Simulation summary

PBEsol run on trigonal vanadium chromium selenide VCrSe2 (space group P-3m1) (remark: not the ground state) finished: lowest q = 0 optical phonon frequency ν_opt (minus sign if imaginary) = 171.3 1/cm
LDA run on rhombohedral GeBi2Te4 (space group R3m) finished: lowest q = 0 optical phonon frequency ν_opt (minus sign if imaginary) = 38.04 1/cm
PET-MAD-S 1.6 (machine-learned potential) run on monoclinic ordered AlP0.75As0.25 (space group Cm) finished: lowest q = 0 optical phonon frequency ν_opt (minus sign if imaginary) = 94.52 1/cm
SevenNet-0 (machine-learned potential) run on orthorhombic ordered Hf0.5Zr0.5Si (space group Pmc2_1) finished: lowest q = 0 optical phonon frequency ν_opt (minus sign if imaginary) = 87.03 1/cm
PBEsol run on GdGaO3 (space group C2/m) finished: lowest q = 0 optical phonon frequency ν_opt (minus sign if imaginary) = 101.0 1/cm
MACE-MPA-0 (machine-learned potential) run on In2GaPAs2 (space group Imm2) finished: lowest q = 0 optical phonon frequency ν_opt (minus sign if imaginary) = 59.97 1/cm
PET-OMat-S (machine-learned potential) run on monoclinic IrPtGeSi (space group P2_1/m) finished: lowest q = 0 optical phonon frequency ν_opt (minus sign if imaginary) = 66.23 1/cm
EAM (force field) run on monoclinic W-Mo compound W2Mo5 (space group C2/m) finished: lowest q = 0 optical phonon frequency ν_opt (minus sign if imaginary) = 137.0 1/cm
PET-MAD-S 1.6 (machine-learned potential) run on HfTi3N2 (space group Amm2) finished: lowest q = 0 optical phonon frequency ν_opt (minus sign if imaginary) = 41.24 1/cm
SevenNet-l3i5 (machine-learned potential) run on trigonal ordered Ga0.5Al0.5Bi (space group P3m1) finished: lowest q = 0 optical phonon frequency ν_opt (minus sign if imaginary) = 31.10 1/cm
PET-OMAD-S (machine-learned potential) run on rhombohedral ScTiCN (space group R3m) finished: lowest q = 0 optical phonon frequency ν_opt (minus sign if imaginary) = 221.2 1/cm
PBE run on orthorhombic In3PAsSb (space group Imm2) finished: lowest q = 0 optical phonon frequency ν_opt (minus sign if imaginary) = 42.59 1/cm
MACE-MPA-0 (machine-learned potential) run on tetragonal Mg-Pt-Ag compound Mg2PtAg (space group P4/mmm) finished: lowest q = 0 optical phonon frequency ν_opt (minus sign if imaginary) = 73.65 1/cm
MACE-MPA-0 (machine-learned potential) run on InBP2 (space group P3m1) finished: lowest q = 0 optical phonon frequency ν_opt (minus sign if imaginary) = 87.06 1/cm
MACE-MPA-0 (machine-learned potential) run on monoclinic ordered NbAs1.5P0.5 (space group C2/m) finished: lowest q = 0 optical phonon frequency ν_opt (minus sign if imaginary) = 68.98 1/cm
PBEsol run on trigonal Zn3SSeTe (space group P3m1) finished: lowest q = 0 optical phonon frequency ν_opt (minus sign if imaginary) = 42.04 1/cm